When an added As atom (bonded to 3 O at 1.75 to 1.80 Å; 3.0 Å into the amorphous SiO2 from the interface) at a Si dangling bond (backed by three O) with As in place of the Si (charge 0; 3.0 Å into the amorphous SiO2 from the interface) in a stack of SiO₂ on (001) silicon is calculated with HSE06 ΔSCF (remark: atoms' shifts narrowly missed their lab check; one small model of the interface), the difference of the As 3d binding energy from that of gaseous AsH3 (the solid's counted from the valence band maximum of Si, and the gas's from the vacuum level) is -4.39 eV.
We ran HSE06 ΔSCF on the mean line of the regular As atoms inside the Al0.25Ga0.75As in a stack of pseudomorphic Al0.25Ga0.75As on GaAs(001) (remark: one small model of the interface; the alloy is an ordered stand-in; includes this model's interface dipole) and found that its As 3d binding energy relative to gas-phase AsH₃ (solid referenced to the GaAs valence band maximum, gas to the vacuum level) is -8.44 eV.
When the mean line of the regular As atoms inside the GaAs in a stack of epitaxial In₀.₅Ga₀.₅P on GaAs(001) with no misfit strain relaxation is calculated with PBEsol ΔSCF on HSE06 geometries (remark: one small model of the interface; the alloy is an ordered stand-in), the As 3d binding energy relative to gas-phase AsH₃ (solid referenced to the GaAs valence band maximum, gas to the vacuum level) is -7.94 eV.
When the mean line of the regular As atoms inside the In0.5Al0.5As in a stack of epitaxial In₀.₅Al₀.₅As on In₀.₅Ga₀.₅As(001) with no misfit strain relaxation is calculated with r²SCAN ΔSCF on HSE06 geometries (remark: one small model of the interface; the alloy is an ordered stand-in; includes this model's interface dipole), the As 3d binding energy relative to gas-phase AsH₃ (solid referenced to the In₀.₅Ga₀.₅As valence band maximum, gas to the vacuum level) is -8.43 eV.